Relaxed structures from a DFT study of interstitial K near the interface of SiO2 on Si(001) (model 2)

They can include metastable forms and reference structures, such as a clean host or a free molecule. Learned potentials proposed many of the starting structures, and made any amorphous part.

A periodic cell (H6KO84Si167, charge +1), relaxed in r2SCAN:
258
Lattice="12.1738 0 0 0 12.1738 0 0.0833 -0.0539 29.9199" pbc="T T T"
H 12.129 8.193 0.058
Si 9.075 6.957 0.204
Si 7.03 10.752 0.54
Si 4.111 5.249 0.669
O 7.856 7.942 0.654
Si 0.937 0.412 0.809
O 8.606 5.584 0.923
H 3.523 1.232 1.119
Si 10.062 3.014 1.08
O 3.86 6.8 1.054
Si 11.168 7.762 1.089
O 2.045 11.425 1.137
Si 4.908 1.761 1.219
Si 0.025 4.1 1.217
Si 10.911 11.649 1.253
Si 7.317 8.845 1.933
O 2.985 9.103 1.881
Si 6.146 0.057 2.21
Si 8.734 4.595 2.223
Si 1.133 2.337 2.293
Si 4.735 3.759 2.371
Si 3.539 7.653 2.409
Si 2.512 10.567 2.448
Si 9.919 1.156 2.473
Si 12.054 6.072 2.459
Si 10.993 9.661 2.461
Si 6.739 4.276 3.528
Si 5.587 8.003 3.499
Si 7.929 0.667 3.629
Si 9.03 9.192 3.615
Si 4.351 11.499 3.61
Si 2.954 3.007 3.677
Si 1.794 6.68 3.699
Si 10.272 5.463 3.814
Si 0.635 10.227 3.823
Si 11.645 1.816 3.868
Si 6.128 6.13 4.889
Si 3.674 1.166 4.97
Si 7.307 2.482 4.983
Si 2.39 4.843 5.046
Si 9.637 7.354 5.038
Si 4.936 9.716 5.009
Si 8.488 10.998 5.01
Si 10.97 3.66 5.15
Si 0.045 12.111 5.122
Si 1.219 8.434 5.162
Si 5.484 1.834 6.342
Si 4.289 5.484 6.302
Si 1.89 0.567 6.411
Si 9.11 3.04 6.417
Si 7.854 6.708 6.397
Si 11.498 7.892 6.426
Si 3.1 9.097 6.397
Si 6.7 10.364 6.397
Si 10.331 11.544 6.395
Si 0.615 4.276 6.479
Si 6.09 0.017 7.73
Si 4.879 3.663 7.709
Si 3.677 7.275 7.74
Si 9.736 1.2 7.751
Si 1.249 2.404 7.762
Si 8.498 4.878 7.757
Si 12.14 6.094 7.812
Si 7.276 8.536 7.76
Si 10.931 9.733 7.772
Si 2.477 10.923 7.766
Si 7.917 0.591 9.098
Si 11.582 1.785 9.107
Si 3.065 3.043 9.108
Si 6.685 4.253 9.117
Si 10.315 5.466 9.148
Si 1.83 6.718 9.116
Si 5.462 7.923 9.126
Si 9.103 9.126 9.118
Si 0.613 10.338 9.104
Si 4.285 11.579 9.111
Si 3.661 1.209 10.486
Si 7.285 2.393 10.457
Si 10.943 3.603 10.455
Si 2.439 4.877 10.452
Si 6.095 6.102 10.468
Si 9.72 7.322 10.483
Si 1.214 8.54 10.496
Si 4.864 9.765 10.48
Si 8.524 10.957 10.478
Si 12.193 12.142 10.499
Si 9.117 2.96 11.802
Si 0.598 4.252 11.783
Si 4.271 5.487 11.812
Si 7.905 6.73 11.844
Si 11.536 7.94 11.848
Si 3.032 9.2 11.849
Si 6.691 10.386 11.825
Si 1.85 0.575 11.871
Si 5.481 1.794 11.857
Si 10.362 11.515 11.856
Si 1.238 2.447 13.143
Si 8.501 4.82 13.082
Si 12.114 6.068 13.126
Si 3.66 7.345 13.119
Si 9.715 1.142 13.205
Si 4.896 3.654 13.168
Si 7.342 8.615 13.19
Si 10.982 9.735 13.304
Si 2.428 10.955 13.341
Si 6.032 12.137 13.262
Si 1.784 6.748 14.375
Si 11.59 1.799 14.464
Si 3.075 3.045 14.497
Si 6.744 4.25 14.514
Si 10.268 5.405 14.467
Si 5.482 8.015 14.466
Si 7.877 0.521 14.593
Si 9.128 9.184 14.666
Si 4.26 11.521 14.748
Si 0.599 10.353 14.755
Si 2.517 4.984 15.681
Si 6.312 6.237 15.7
Si 10.959 3.587 15.823
Si 9.405 7.136 15.805
Si 7.414 2.433 15.876
Si 12.167 0.142 16.016
Si 3.66 1.301 15.969
Si 1.147 8.362 15.969
Si 4.837 9.591 16.116
Si 8.49 10.977 16.144
O 7.841 6.681 16.363
Si 0.603 4.49 16.973
Si 4.198 6.066 16.987
Si 11.47 7.3 17.109
Si 5.557 2.012 17.202
Si 9.377 2.503 17.24
Si 10.129 0.203 17.256
Si 3.192 8.242 17.294
Si 1.796 0.922 17.359
Si 6.726 10.014 17.531
O 12.092 5.863 17.599
O 5.349 3.416 18.031
O 5.982 0.938 18.343
H 2.17 11.971 18.253
Si 1.462 3.009 18.537
K 7.603 5.266 18.512
O 11.278 8.082 18.516
Si 4.25 4.444 18.662
O 9.131 3.184 18.774
O 2.999 8.507 18.911
O 2.91 3.615 19.045
Si 6.015 11.651 19.023
O 9.843 10.136 19.241
O 8.761 7.82 19.389
Si 7.247 8.515 19.389
Si 10.494 11.611 19.428
O 6.191 7.257 19.57
Si 10.191 8.606 19.561
O 4.543 11.346 19.631
O 0.493 2.916 19.837
O 12.065 11.624 19.871
O 4.96 4.985 20.024
O 7.09 11.689 20.238
Si 8.944 3.085 20.401
Si 2.898 8.324 20.52
H 7.132 9.298 20.633
O 9.675 0.065 20.679
Si 5.338 6.408 20.697
O 2.337 -0.014 20.803
O 7.908 1.92 20.773
O 1.385 7.946 20.931
O 8.237 4.446 20.983
O 3.985 7.216 21.043
O 10.891 8.559 21
Si 3.673 11.25 20.988
Si 8.139 0.356 21.119
O 10.368 2.872 21.092
O 3.27 9.711 21.235
Si 0.767 12.04 21.189
Si 11.965 2.714 21.272
Si 12.155 7.86 21.738
O 0.203 1.25 21.799
O 11.749 6.299 21.793
O 6.329 6.008 21.921
O 4.579 11.719 22.229
Si 7.333 4.785 22.333
O 0.663 10.893 22.291
O 0.227 3.804 22.358
H 7.958 0.073 22.541
O 6.543 3.443 22.773
Si 12.056 5.25 22.976
O 12.234 8.577 23.195
O 8.275 5.225 23.57
Si 12.212 10.159 23.575
O 1.175 5.81 23.738
Si 4.597 0.002 23.779
O 4.95 1.573 23.762
O 10.713 10.739 23.786
O 10.837 5.264 24.015
Si 6.099 2.635 24.117
O 3.134 11.887 24.404
Si 9.442 4.776 24.619
O 5.714 11.397 24.63
O 9.543 3.162 24.721
O 7.334 1.834 24.804
O 8.208 10.629 24.767
O 6.321 8.874 24.949
O 0.968 10.444 24.873
O 3.258 5.217 25.022
O 5.632 6.339 24.966
Si 9.728 11.084 25.028
O 5.499 3.729 25.128
O 9.667 0.528 25.227
Si 1.676 5.41 25.209
Si 8.831 1.902 25.439
Si 6.73 10.385 25.352
Si 4.758 5.094 25.526
Si 2.386 10.954 25.489
O 0.99 3.983 25.606
Si 6.059 7.599 25.889
O 3.323 9.697 25.883
O 9.211 5.454 26.07
O 1.304 6.625 26.214
O 10.313 10.165 26.218
O 2.925 2.462 26.556
O 7.398 7.253 26.723
O 0.459 1.559 26.81
Si 1.387 2.912 26.768
O 4.867 7.904 26.936
O 2.144 11.748 26.871
O 8.752 2.225 27.016
O 6.68 10.534 26.981
O 4.739 5.171 27.139
H 3.629 2.639 27.191
Si 8.291 6.027 27.277
Si 3.741 8.995 27.294
O 12.029 8.504 27.501
Si 1.104 7.436 27.605
Si 11.131 9.871 27.572
Si 0.902 0.232 27.664
O 7.316 4.818 27.765
O 12 11.215 27.843
O 2.437 8.303 27.946
O 5.443 2.922 28.084
O 1.145 3.697 28.143
Si 5.784 4.513 28.168
O 5.515 0.298 28.258
O 4.426 10.059 28.318
Si 5.841 10.871 28.358
O 9.282 0.15 28.487
Si 8.874 1.719 28.533
O 9.171 6.594 28.517
O 0.928 6.282 28.745
O 10.004 9.785 28.758
Si 5.868 1.675 29.045
O 1.278 0.743 29.158
O 7.462 1.82 29.306
Si 1.319 4.787 29.302
O 9.882 2.649 29.388
O 5.507 5.126 29.628
Si 9.393 11.094 29.58
O 2.893 4.715 29.747

A periodic cell (H6KO84Si167, charge +1), relaxed in HSE06:
258
Lattice="12.1738 0 0 0 12.1738 0 0.0833 -0.0539 29.9199" pbc="T T T"
H 12.087 8.159 0.072
Si 9.037 6.937 0.236
Si 7.033 10.742 0.565
Si 4.096 5.245 0.685
O 7.826 7.922 0.691
Si 0.928 0.407 0.839
O 8.582 5.567 0.961
Si 10.045 3.006 1.115
O 3.876 6.793 1.086
Si 11.134 7.745 1.113
H 3.519 1.218 1.166
Si 4.906 1.747 1.243
Si 0.004 4.093 1.239
O 2.037 11.426 1.166
Si 10.908 11.639 1.287
O 2.977 9.096 1.903
Si 7.304 8.838 1.963
Si 6.146 0.046 2.232
Si 1.12 2.335 2.311
Si 8.723 4.584 2.26
Si 4.733 3.751 2.381
Si 3.533 7.649 2.43
Si 9.913 1.145 2.501
Si 12.036 6.064 2.482
Si 10.982 9.646 2.484
Si 2.506 10.559 2.467
Si 5.577 8.002 3.523
Si 6.726 4.265 3.552
Si 9.021 9.185 3.636
Si 4.347 11.491 3.624
Si 7.922 0.657 3.652
Si 2.948 3.001 3.684
Si 1.782 6.673 3.711
Si 10.261 5.455 3.84
Si 0.627 10.216 3.837
Si 11.638 1.812 3.887
Si 6.117 6.122 4.904
Si 3.667 1.159 4.977
Si 7.296 2.473 5.002
Si 4.927 9.712 5.027
Si 8.48 10.99 5.029
Si 2.38 4.834 5.052
Si 9.625 7.348 5.055
Si 0.037 12.101 5.132
Si 10.96 3.652 5.17
Si 1.211 8.424 5.175
Si 4.277 5.474 6.308
Si 1.883 0.559 6.416
Si 5.473 1.824 6.353
Si 9.098 3.032 6.432
Si 7.842 6.699 6.409
Si 11.488 7.884 6.435
Si 3.091 9.089 6.406
Si 6.691 10.356 6.411
Si 10.325 11.536 6.405
Si 0.608 4.269 6.488
Si 6.079 0.007 7.738
Si 4.867 3.655 7.714
Si 3.666 7.266 7.742
Si 9.729 1.191 7.758
Si 1.241 2.395 7.766
Si 8.484 4.871 7.768
Si 12.13 6.086 7.816
Si 7.263 8.525 7.768
Si 10.925 9.724 7.779
Si 2.468 10.915 7.769
Si 7.909 0.578 9.097
Si 11.574 1.777 9.109
Si 3.055 3.032 9.111
Si 6.667 4.248 9.124
Si 10.306 5.457 9.149
Si 1.82 6.712 9.116
Si 5.448 7.913 9.128
Si 9.094 9.115 9.117
Si 0.608 10.328 9.107
Si 4.273 11.568 9.115
Si 7.274 2.381 10.446
Si 2.43 4.871 10.445
Si 3.65 1.196 10.487
Si 10.935 3.597 10.454
Si 6.073 6.098 10.476
Si 9.711 7.313 10.479
Si 1.21 8.532 10.498
Si 4.848 9.752 10.479
Si 8.514 10.943 10.474
Si 12.183 12.132 10.494
Si 5.474 1.785 11.847
Si 9.104 2.945 11.787
Si 0.594 4.25 11.774
Si 4.245 5.487 11.819
Si 7.895 6.724 11.835
Si 11.528 7.934 11.84
Si 6.676 10.373 11.813
Si 10.354 11.498 11.846
Si 1.837 0.561 11.866
Si 3.023 9.186 11.857
Si 1.235 2.443 13.122
Si 4.892 3.649 13.149
Si 8.482 4.805 13.057
Si 12.112 6.068 13.114
Si 3.639 7.34 13.147
Si 9.701 1.124 13.184
Si 7.326 8.605 13.179
Si 6.019 12.122 13.243
Si 10.974 9.724 13.3
Si 2.407 10.939 13.338
Si 11.582 1.787 14.422
Si 10.261 5.384 14.418
Si 1.746 6.761 14.41
Si 3.078 3.031 14.471
Si 6.73 4.251 14.498
Si 5.493 7.975 14.472
Si 7.865 0.505 14.568
Si 9.11 9.182 14.648
Si 4.245 11.512 14.723
Si 0.58 10.339 14.766
Si 2.536 4.976 15.647
Si 6.328 6.208 15.743
Si 9.39 7.112 15.74
Si 7.393 2.423 15.825
Si 10.952 3.573 15.771
Si 3.66 1.289 15.948
Si 12.16 0.151 15.984
Si 1.096 8.367 16.046
Si 4.814 9.575 16.071
Si 8.481 10.976 16.13
O 7.867 6.638 16.385
Si 0.623 4.439 16.9
Si 4.204 6.06 16.967
Si 11.391 7.226 17.139
Si 10.11 0.259 17.196
Si 5.559 2.01 17.177
Si 9.337 2.527 17.173
Si 1.797 0.91 17.337
Si 3.191 8.232 17.278
O 12.097 5.803 17.509
Si 6.678 10.027 17.483
O 5.35 3.417 17.971
H 2.18 11.952 18.217
O 5.996 0.957 18.333
Si 1.489 3.003 18.496
Si 4.281 4.44 18.628
O 9.084 3.197 18.709
O 10.87 7.579 18.654
K 8.685 5.808 18.783
O 10.488 10.112 18.847
O 3.034 8.506 18.896
O 2.933 3.611 18.977
Si 6.001 11.661 18.977
Si 10.671 11.658 19.308
Si 7.075 8.637 19.445
O 6.378 7.132 19.505
Si 10.26 8.723 19.596
O 4.553 11.389 19.64
O 0.547 2.976 19.814
O 8.676 8.397 19.768
O 12.186 11.915 19.84
O 4.928 4.967 20.016
O 7.123 11.591 20.148
Si 8.954 2.993 20.328
Si 2.986 8.324 20.504
Si 5.437 6.364 20.627
H 6.467 9.318 20.601
O 9.697 11.926 20.578
O 8.006 1.766 20.697
O 2.423 0.058 20.882
O 10.404 2.743 20.949
Si 8.209 0.197 21.035
O 8.292 4.339 20.984
O 4.153 7.284 20.979
O 1.499 7.878 20.958
O 11.085 8.76 20.962
Si 3.718 11.267 21.012
Si 0.843 0.009 21.217
Si 11.99 2.776 21.228
O 3.268 9.736 21.208
Si 0.081 7.952 21.743
O 11.689 6.446 21.842
O 0.331 1.392 21.864
O 6.398 5.944 21.867
O 0.102 3.938 22.277
Si 7.366 4.71 22.307
O 0.627 11.008 22.269
O 4.645 11.656 22.264
H 8.032 12.097 22.458
O 6.568 3.376 22.732
Si 11.997 5.349 22.98
O 0.18 8.674 23.189
O 8.272 5.16 23.563
Si 0.065 10.249 23.565
O 1.141 5.828 23.747
Si 4.644 -0.023 23.8
O 4.988 1.544 23.759
O 10.718 10.748 23.798
O 10.802 5.329 24.042
Si 6.115 2.626 24.101
O 3.182 11.894 24.428
Si 9.431 4.777 24.643
O 5.75 11.392 24.675
O 7.357 1.871 24.822
O 9.585 3.17 24.764
O 8.228 10.609 24.807
O 0.977 10.554 24.864
O 3.23 5.222 25.009
O 5.602 6.346 24.957
O 6.331 8.867 24.978
Si 9.742 11.088 25.046
O 5.481 3.742 25.059
O 9.666 0.53 25.231
Si 1.652 5.418 25.212
Si 6.752 10.368 25.393
Si 8.851 1.911 25.461
Si 4.735 5.089 25.497
Si 2.396 10.999 25.513
O 0.964 3.996 25.619
Si 6.032 7.587 25.899
O 3.284 9.713 25.92
O 9.165 5.455 26.083
O 1.292 6.626 26.227
O 10.34 10.184 26.236
O 2.905 2.499 26.536
O 0.446 1.574 26.847
Si 1.369 2.928 26.778
O 7.349 7.225 26.756
O 4.826 7.894 26.923
O 2.155 11.797 26.89
O 8.771 2.211 27.039
O 6.689 10.514 27.019
O 4.729 5.138 27.11
H 3.599 2.597 27.193
Si 8.25 6.007 27.303
Si 3.721 8.991 27.31
O 12.027 8.509 27.518
Si 1.092 7.433 27.618
Si 11.143 9.881 27.594
Si 0.904 0.247 27.692
O 7.287 4.787 27.776
O 12.023 11.213 27.866
O 2.425 8.293 27.966
O 5.406 2.895 28.098
O 1.149 3.707 28.158
Si 5.751 4.485 28.161
O 5.498 0.271 28.287
O 4.431 10.03 28.338
Si 5.84 10.85 28.388
O 9.284 0.155 28.531
O 9.122 6.57 28.548
Si 8.865 1.716 28.56
O 0.905 6.282 28.756
O 10.014 9.798 28.774
Si 5.847 1.655 29.058
O 1.268 0.745 29.191
O 7.439 1.809 29.302
Si 1.293 4.792 29.322
O 9.85 2.653 29.428
O 5.461 5.11 29.61
Si 9.397 11.092 29.608
O 2.853 4.73 29.8

A periodic cell (H6KO84Si167, charge +1), relaxed in HSE06:
258
Lattice="12.1738 0 0 0 12.1738 0 0.0833 -0.0539 29.9199" pbc="T T T"
H 12.091 8.161 0.068
Si 9.045 6.943 0.237
Si 7.03 10.746 0.556
Si 4.1 5.251 0.69
O 7.833 7.927 0.691
Si 0.931 0.408 0.839
O 8.59 5.572 0.96
Si 10.05 3.01 1.115
O 3.881 6.8 1.089
Si 11.142 7.749 1.114
H 3.523 1.224 1.169
Si 4.91 1.753 1.247
Si 0.01 4.098 1.239
O 2.042 11.429 1.168
Si 10.91 11.641 1.284
O 2.983 9.101 1.905
Si 7.308 8.844 1.961
Si 6.151 0.049 2.23
Si 1.127 2.338 2.308
Si 8.73 4.589 2.26
Si 4.737 3.756 2.384
Si 3.539 7.655 2.434
Si 9.92 1.149 2.5
Si 12.043 6.068 2.483
Si 10.989 9.651 2.484
Si 2.511 10.563 2.47
Si 5.584 8.007 3.525
Si 6.734 4.27 3.552
Si 9.026 9.19 3.635
Si 4.354 11.495 3.626
Si 7.929 0.66 3.651
Si 2.953 3.004 3.686
Si 1.789 6.677 3.714
Si 10.269 5.458 3.841
Si 0.633 10.22 3.84
Si 11.645 1.814 3.886
Si 6.127 6.127 4.904
Si 3.675 1.163 4.979
Si 7.304 2.476 5.001
Si 4.936 9.717 5.03
Si 8.488 10.994 5.029
Si 2.388 4.837 5.054
Si 9.633 7.352 5.055
Si 0.044 12.105 5.134
Si 10.97 3.654 5.168
Si 1.218 8.428 5.178
Si 4.287 5.479 6.309
Si 1.891 0.562 6.418
Si 5.482 1.828 6.353
Si 9.109 3.032 6.431
Si 7.852 6.703 6.41
Si 11.496 7.887 6.438
Si 3.099 9.094 6.409
Si 6.701 10.361 6.413
Si 10.333 11.538 6.408
Si 0.616 4.271 6.489
Si 6.091 0.013 7.74
Si 4.878 3.659 7.713
Si 3.677 7.269 7.744
Si 9.737 1.192 7.762
Si 1.249 2.397 7.768
Si 8.498 4.872 7.765
Si 12.139 6.088 7.818
Si 7.275 8.53 7.77
Si 10.934 9.728 7.783
Si 2.478 10.92 7.774
Si 7.918 0.582 9.106
Si 11.584 1.777 9.111
Si 3.065 3.037 9.109
Si 6.685 4.247 9.119
Si 1.831 6.714 9.116
Si 5.46 7.915 9.128
Si 9.104 9.118 9.123
Si 0.618 10.332 9.111
Si 4.286 11.574 9.116
Si 10.316 5.459 9.151
Si 2.44 4.873 10.446
Si 3.664 1.206 10.486
Si 7.285 2.386 10.456
Si 10.943 3.596 10.455
Si 6.096 6.096 10.466
Si 9.724 7.314 10.483
Si 1.224 8.533 10.498
Si 4.865 9.758 10.477
Si 8.522 10.945 10.483
Si 12.193 12.134 10.502
Si 9.115 2.954 11.798
Si 0.601 4.248 11.774
Si 4.272 5.478 11.802
Si 7.907 6.727 11.838
Si 11.543 7.937 11.841
Si 6.686 10.371 11.827
Si 1.855 0.568 11.864
Si 5.484 1.789 11.856
Si 3.043 9.188 11.852
Si 10.36 11.504 11.856
Si 1.243 2.443 13.128
Si 8.495 4.816 13.071
Si 12.122 6.066 13.112
Si 3.693 7.335 13.117
Si 9.702 1.131 13.195
Si 4.905 3.655 13.159
Si 7.342 8.602 13.192
Si 10.983 9.724 13.302
Si 2.432 10.947 13.33
Si 6.024 12.124 13.253
Si 1.805 6.742 14.347
Si 11.586 1.795 14.431
Si 10.266 5.415 14.438
Si 3.086 3.027 14.478
Si 6.742 4.262 14.512
Si 5.519 7.951 14.489
Si 7.862 0.514 14.582
Si 9.127 9.177 14.662
Si 0.602 10.358 14.741
Si 4.259 11.496 14.741
Si 2.563 4.986 15.645
Si 7.375 2.433 15.84
Si 10.946 3.59 15.767
Si 6.367 6.201 15.79
Si 9.397 7.124 15.802
Si 1.192 8.367 15.936
Si 12.155 0.154 15.994
Si 3.655 1.278 15.955
Si 4.86 9.555 16.091
Si 8.483 10.977 16.129
O 7.886 6.652 16.417
Si 0.623 4.481 16.867
Si 4.234 6.023 17
Si 11.504 7.319 17.029
Si 10.101 0.269 17.201
Si 5.549 1.965 17.197
Si 9.32 2.56 17.173
Si 1.777 0.935 17.342
Si 3.224 8.208 17.272
O 12.098 5.852 17.515
Si 6.749 9.944 17.51
O 5.276 3.302 18.082
H 2.143 11.996 18.25
O 6.035 0.836 18.256
Si 1.435 3.04 18.486
O 11.314 7.98 18.515
O 9.074 3.253 18.697
Si 4.253 4.399 18.68
O 2.99 8.494 18.88
O 2.854 3.646 19.033
Si 6.023 11.579 18.992
O 9.998 10.182 19.082
Si 7.29 8.396 19.332
O 8.871 7.879 19.442
Si 10.525 11.69 19.359
O 6.308 7.094 19.475
Si 10.285 8.687 19.515
K 10.473 5.519 19.606
O 4.544 11.353 19.618
O 0.397 3.066 19.757
O 12.085 11.736 19.834
O 4.879 4.936 20.071
O 7.087 11.601 20.22
Si 8.837 3.054 20.298
Si 2.963 8.313 20.488
O 9.656 0.023 20.631
O 7.844 1.861 20.648
Si 5.408 6.352 20.625
H 7.057 9.186 20.559
O 2.356 0.013 20.799
O 11.025 8.662 20.938
O 10.299 2.836 20.955
O 8.247 4.416 20.974
O 4.116 7.273 20.969
O 1.472 7.872 20.956
Si 3.678 11.255 20.972
Si 8.121 0.317 21.061
Si 11.895 2.761 21.19
O 3.243 9.724 21.197
Si 0.782 12.114 21.158
O 0.244 1.35 21.732
Si 0.061 7.935 21.739
O 11.709 6.398 21.835
O 6.349 5.98 21.897
O 4.57 11.694 22.231
O 0.064 3.89 22.27
Si 7.339 4.761 22.311
O 0.621 11 22.282
H 7.96 0.096 22.496
O 6.572 3.412 22.758
Si 12.004 5.303 22.995
O 0.13 8.66 23.179
O 8.274 5.208 23.553
Si 12.221 10.239 23.571
O 4.982 1.554 23.742
O 1.154 5.788 23.736
Si 4.614 -0.009 23.774
O 10.706 10.753 23.8
O 10.805 5.32 24.046
Si 6.105 2.635 24.106
O 3.16 11.91 24.427
Si 9.415 4.792 24.638
O 5.727 11.38 24.619
O 7.338 1.868 24.833
O 9.551 3.183 24.751
O 8.212 10.628 24.794
O 0.974 10.525 24.862
O 3.235 5.239 25.025
O 5.618 6.339 24.969
O 6.332 8.867 24.969
Si 9.726 11.098 25.045
O 5.463 3.734 25.079
O 9.658 0.542 25.225
Si 1.655 5.412 25.219
Si 6.731 10.378 25.368
Si 8.835 1.918 25.46
Si 4.739 5.094 25.513
Si 2.39 10.995 25.505
O 0.973 3.989 25.624
Si 6.037 7.593 25.899
O 3.293 9.719 25.904
O 9.162 5.471 26.08
O 1.269 6.63 26.21
O 10.321 10.191 26.234
O 2.909 2.483 26.549
O 0.447 1.572 26.848
Si 1.376 2.922 26.787
O 7.353 7.243 26.763
O 4.826 7.9 26.918
O 2.143 11.784 26.885
O 8.773 2.22 27.038
O 6.661 10.539 26.991
O 4.728 5.147 27.124
H 3.61 2.605 27.194
Si 8.252 6.02 27.306
Si 3.719 8.997 27.299
O 12.015 8.511 27.509
Si 1.082 7.437 27.607
Si 11.13 9.884 27.589
Si 0.899 0.243 27.692
O 7.288 4.8 27.776
O 2.417 8.298 27.943
O 12.012 11.215 27.861
O 5.409 2.905 28.103
O 1.155 3.708 28.162
Si 5.755 4.494 28.17
O 5.487 0.282 28.289
O 4.423 10.036 28.331
Si 5.83 10.86 28.376
O 9.286 0.16 28.528
O 9.129 6.577 28.549
Si 8.867 1.721 28.559
O 0.907 6.284 28.743
O 10.005 9.799 28.772
Si 5.847 1.662 29.062
O 1.269 0.739 29.188
O 7.439 1.81 29.299
Si 1.299 4.798 29.322
O 9.851 2.657 29.427
O 5.471 5.117 29.62
Si 9.394 11.097 29.607
O 2.859 4.742 29.796
